{"compound": "the gas-phase dissociative ionization e⁻ + InF3(C2H4) → InF3 + C2H4⁺ + 2 e⁻", "method": "PBE0-D3(BJ)//ωB97X-D3(BJ)", "remark": "not checked against measurements", "thermodynamic energy threshold E_thr at 0 K [eV]": 10.97}
{"compound": "gaseous IrHCl2⁺", "system": "quartet, cation of: dichlorohydridoiridium", "method": "PBE0-D3(BJ)//ωB97X-D3(BJ)", "remark": "the doublet is spin-contaminated, so the true gap may differ much", "E_elec(S = 1/2) − E_elec(S = 3/2) [eV]": 0.23}
{"compound": "adsorbed SiHCH3 on Si-terminated C54-TiSi2(111)", "method": "rev-vdW-DF2", "remark": "this method missed its lab check", "E_f [CH4(g)/SiH4(g)/H2(g) reference] [eV]": -0.19}
{"compound": "non-crystalline HfO2 with 6.7 surface OH groups per square nanometer", "system": "reaction OH* + toluidine → C7H8N* + H2O (toluidine = p-toluidine), 1.19 nm² periodic slab model", "method": "r²SCAN+rVV10", "remark": "one patch of a glass that a learned potential made", "bond distance of the new Hf-N bond in the final state [Å]": 2.13}
{"compound": "YPt2B", "space_group": "P6222", "system": "at the r2SCAN equilibrium geometry", "method": "PBEsol", "a-axis ρ₀λ figure of merit in the constant-mean-free-path approximation [×10⁻¹⁶ Ω m²]": 82.0, "product of bulk resistivity and electron mean free path for current along c, with constant mean free path [×10⁻¹⁶ Ω m²]": 44.6, "resistivity-mean free path product ρλ in the constant-λ approximation (from the orientationally averaged conductivity) [×10⁻¹⁶ Ω m²]": 64.1}
{"compound": "vacancy-compensated antipolar Pbca-ZrO2 (12.5 cation% La, 6.25 cation% Ti, 3.12% of O sites vacant)", "system": "0 GPa, Zr26La4Ti2O62 quasirandom supercell, single configuration", "method": "r²SCAN+rVV10", "effective coordination number of lanthanum": 7.2, "average length of bonds to La [Å]": 2.439, "effective coordination number of zirconium": 6.5, "average length of bonds to Zr [Å]": 2.141, "effective coordination number of titanium": 4.8, "average length of bonds to Ti [Å]": 1.939}
{"compound": "H transfer from H2O2* to hfac* to form Hhfac* and OOH* on the Ir(111) surface", "system": "Hhfac: hexafluoroacetylacetone (enol), hfac: hexafluoroacetylacetonate", "method": "harmonic transition-state theory on RPBE//rev-vdW-DF2", "log₁₀(k_−1/s⁻¹), reverse step, per site with θ = 1 for each reacting adsorbate, T = 300 °C": 12.8}
{"compound": "amorphous HfO2 sandwiched between TaN(001) electrodes with 4.8 additional O atoms/nm²", "system": "N atom (bonded to 6 Ta at 2.17 to 2.30 Å; 3.1 Å from the defect's centre; 2.2 Å into the electrode from the electrode's outer plane) at an N vacancy (4.4 Å into the electrode from the electrode's outer plane) in a stack", "method": "LAK ΔSCF on r²SCAN geometries", "remark": "atoms' shifts narrowly missed their lab check; one small model of the interface; the stack has a lower, rebuilt form", "N 1s BE shift vs. the same atom without the defect [eV]": -0.18}
{"compound": "C_N at the 180° (21-30) domain wall in wurtzite AlN", "system": "IDB* wall with one kink per 2.5 unit cells, moving by kink propagation, q = -1, wall area per defect 82 Å²", "method": "HSE06 on r²SCAN+rVV10 geometries", "remark": "not checked against measurements; uncorrected for its images' field, which can attract the wall", "energy of attraction between the defect and the domain wall (negative if they repel) [eV]": 0.010, "magnitude of the defect energy difference between the two domains [eV]": 0.000}
{"compound": "wurtzite AlN co-doped with Zn (16.7% of cation sites) and Si (16.7% of cation sites)", "system": "fully relaxed, single Al32Zn8Si8N48 SQS, single domain", "method": "r²SCAN+rVV10", "remark": "not checked against measurements", "stiffness coefficient C11 [GPa]": 386, "stiffness coefficient C12 [GPa]": 137, "stiffness coefficient C13 [GPa]": 107, "stiffness coefficient C33 [GPa]": 389, "stiffness coefficient C44 [GPa]": 110}
{"compound": "amorphous InGaZnO4 of low density (5.24 g/cm³)", "system": "O atom (neighbours Ga at 1.91 Å (which has 4 O), Zn at 1.92 Å (4 O), Ga at 1.94 Å (4 O), Zn at 2.43 Å (4 O); 2.71 Å from the defect) at an O vacancy (charge +2; the missing O was bonded to 2 In and 2 Zn; nearest metals In at 2.0 Å, Zn at 2.2 Å, Zn at 2.3 Å, Ga at 3.4 Å and Ga at 3.8 Å), 1 eV broadening, energy scale calibrated to ZnO's measured peak", "method": "LAK with a full core hole on r²SCAN geometries", "remark": "not checked against measurements; a learned potential made the glass; includes a lasting rearrangement of the glass", "O K-edge σ_abs at peak 1 of 4 [Mb]": 1.40, "O K-edge XAS peak cross-section (peak 2 of 4) [Mb]": 0.57, "σ_peak (O K-edge XAS, peak 3 of 4) [Mb]": 0.56, "oxygen K-edge X-ray absorption cross section at peak 4 of 4 [Mb]": 0.50}
{"compound": "GaN", "system": "native Ga interstitial, total spin moment of 0 μB in the +3 charge state and 1 μB in the +2 charge state", "method": "HSE06", "remark": "such values missed their lab check", "relaxation energy in charge state +3, from the equilibrium geometry of charge state +2 [eV]": 0.79, "electron–phonon coupling strength (Huang–Rhys factor) in charge state +3, from the geometry of charge state +2": 27, "1D effective phonon energy ħΩ, charge +3, +3/+2 CCD [meV]": 26, "1D effective phonon energy ħΩ, charge +2, +3/+2 CCD [meV]": 28, "PL FWHM (0 K, hole capture, initial charge +2) [eV]": 0.39}